Computed values

vacant O site in amorphous In–Zn oxide (In:Zn = 1:1), S5 (162-atom structural model)
functional: DD-PBE0
remark: a learned potential made the glass; not checked against measurements; corrected for the glass's own relaxation
E$_{C}$ − ε(+2/0) with each charge state at its lowest-energy site: -0.17 eV

Mo monomer on bare GaAs(110)
functional: GGA-PBEsol
remark: the same calculation in r2SCAN+rVV10 missed its lab check on metal adatoms; a lower site may have been missed; it lies within the top layers, so is no ordinary adatom; functionals disagree on its spin
atomic adsorption energy with respect to the isolated atom (negative means binding): -3.805 eV

gas-phase dissociative electron attachment e⁻ + Zr(NEt2)4 → Zr(NEt2)3 + NEt2⁻
functional: ωB97M-V//ωB97X-D3(BJ)
remark: not checked against measurements
thermodynamic threshold (T = 0 K): 3.18 eV

polar orthorhombic (Pca2_1) Hf$_{0.5}$Zr$_{0.5}$O$_{2}$, Gd on 3.12% of cation sites, Ga on 3.12% of cation sites, compensating O vacancies on 1.56% of O sites, σ = 0, single SQS configuration, Hf$_{15}$Zr$_{15}$GdGaO$_{63}$
functional: r²SCAN+rVV10
effective coordination number of Ga: 4.4
average bond distance of Ga to its bonded neighbors: 1.941 angstrom
effective coordination number of O: 3.4
average bond distance of O to its bonded neighbors: 2.132 angstrom

β-Si$_{3}$N$_{4}$, P dopant on a N site ($\mathrm{P_{N}}$), nitrogen site having 3 silicon neighbours, mean distance 1.73 Å, excess of spin-up over spin-down worth 1 μB at charge +1 and 0 μB at charge 0, charge 0 relaxed to a metastable form
functional: HISS
remark: one charge is never the lowest (negative U); this method missed its lab check
charge-state transition level (0/+) referenced to the VBM: 2.50 eV
charge-state transition level (0/+) under the CBM: 4.13 eV

MoO$_{2}$(ads) → MoO(ads) + O(ads) on Mo(321) at a Si precoverage of 16.2 nm⁻², simulation cell of 1.11 nm² in the surface plane
functional: harmonic transition-state theory on r²SCAN+rVV10//rev-vdW-DF2
remark: the same calculation in rev-vdW-DF2 missed its lab check on clean surfaces' barriers; the surface itself rearranges; the barrier may be far too high, as the path may not begin at the reactant's lowest pose; the saddle has no imaginary mode on a rigid slab
lg(k$_{fwd}$/s⁻¹) at 200 °C: -4.8
lg(k$_{fwd}$/s⁻¹) at 300 °C: -1.6
lg(k$_{fwd}$/s⁻¹) at 400 °C: 0.7

the gas-phase reaction VF4 + H2O → VF3(OH) + HF
functional: r²SCAN-D4//PBE0-D3(BJ)
remark: not checked against measurements
298 K reaction enthalpy: 23.7 kJ mol⁻¹

HfO$_{2}$ (monoclinic, P21/c), lattice-matched to the polar phase's (101) plane under 0% biaxial strain, in its own preferred orientation by energy
functional: r²SCAN+rVV10
remark: not checked against measurements; the monoclinic phase is strongly distorted
mean optical dielectric constant: 4.53